Calculated properties

HSE06 on r2SCAN geometries run on a-InGaZnO₄ (low density, 5.24 g/cc), Zn atom (bonded to 3 O at 1.83 to 1.93 Å), pristine structure from quench run 6 (remark: such values missed their lab check; a learned potential made the glass) finished: ⁶⁷Zn NQCC (C_Q) = 53.9 MHz
LAK on r2SCAN geometries run on amorphous multicomponent oxide with In, Ga and Zn cations in a mole ratio of 2:1:3, Zn atom (bonded to 4 O; 2.84 Å from the defect) at interstitial H (charge -1; as H on metal; nearest metals Ga at 1.7 Å, Zn at 2.0 Å, Zn at 2.4 Å, Zn at 2.8 Å and Zn at 3.2 Å) (remark: such values missed their lab check; a learned potential made the glass; usually not the lowest form at this charge) finished: ⁶⁷Zn NQCC (C_Q) = -26.6 MHz
r2SCAN with semicore states run on amorphous multicomponent oxide with In, Ga and Zn cations in a mole ratio of 1:1:4, Zn atom (bonded to 4 O at 1.94 to 2.07 Å), pristine structure from quench run 3 (remark: such values missed their lab check; a learned potential made the glass) finished: ⁶⁷Zn NQCC (C_Q) = -19.5 MHz
HSE06 on r2SCAN geometries run on amorphous In-Zn oxide (In:Zn = 1:1), Zn atom (bonded to 5 O; 3.85 Å from the defect) at an O vacancy holding one H (charge +1; as H on metal; the missing O was bonded to 1 In and 3 Zn; nearest metals Zn at 1.9 Å, In at 1.9 Å, Zn at 2.1 Å, Zn at 2.6 Å and Zn at 3.3 Å) (remark: such values missed their lab check; a learned potential made the glass) finished: ⁶⁷Zn NQCC (C_Q) = -18.6 MHz